the reaction Ru(CH2CHCHCH2)(PhEt)* + O* → Ru(CH2CHCHCH2)* + cyclo[C(CH2CH3)(O)CHCHCHCHCH]* on Ru(0001) precovered with 7.5 O per nm², 1.59 nm² cell, PhEt: ethylbenzene by rev-vdW-DF2 (remark: this method missed its lab check on clean surfaces' barriers; an adsorbate's ring lies on the surface, and has nearly left its metal; an adsorbed state may be short-lived; the barrier may be far too high, as the path may not begin at the reactant's lowest pose; the barrier may be too low, as DFT didn't follow the whole path; DFT didn't follow the whole path) -> activation energy relative to the separately adsorbed reactants 1.56 eV
a-InGaZnO4 (cooling rate 3 K/ps), H on metal at an O vacancy holding two H (charge +2) by LAK on r2SCAN geometries (remark: such values missed their lab check, which had only other elements; a learned potential made the glass; some sites include a lasting rearrangement of the glass) -> average absolute value of C_Q(²H) across 8 sites 0.061 MHz, lowest absolute value of C_Q(²H) across 8 sites 0.030 MHz, unsigned quadrupolar coupling C_Q of the ²H nucleus, greatest value among 8 sites 0.081 MHz, ²H C_Q magnitude std. dev. (1σ, 8 sites) 0.016 MHz